crystal & symmetry & system & method & remark & result \\
\hline
O2RbTl & R-3m, no. 166 & - & Meep, on r2SCAN with the gap of HSE06 & - & flat-lens zone efficiency η under 365 nm illumination 27.3 % \\
palmierite-type O8P2Sr3 & - & - & Meep, on r2SCAN with the gap of HSE06 & - & flat-lens zone efficiency η under 365 nm illumination 31.1 % \\
BaCaO6Zr2 & Imm2, no. 44 & - & Meep, on r2SCAN with the gap of HSE06 & - & flat-lens zone efficiency η under 365 nm illumination 65.1 % \\
GaIn3O6 & Ia-3, no. 206 & gap: HSE06, wavelength: 365, pitch: 164, height: 292 & an index that was given by hand & with an index that was given by hand & flat-lens zone efficiency η under 365 nm illumination 62 %; refractive index n of the film at 365 nm 2.15; thin-film extinction coefficient (k) at λ = 365 nm 0.02 \\
KO3Ta & Pm-3m, no. 221 & - & Meep, on r2SCAN with the gap of HSE06 & - & flat-lens zone efficiency η under 365 nm illumination 76.9 % \\
kesterite-type Cu2SiTe4Zn & - & - & Meep, on r2SCAN with the gap of HSE06 & - & flat-lens zone efficiency η under 365 nm illumination 11.2 % \\
chalcopyrite As2CdSi & I-42d, no. 122 & - & Meep, on r2SCAN with the gap of HSE06 & - & flat-lens zone efficiency η under 365 nm illumination 11.4 % \\
cubic AsB & - & - & Meep, on r2SCAN+rVV10 with the gap of HSE06 & - & flat-lens zone efficiency η under 365 nm illumination 81.3 % \\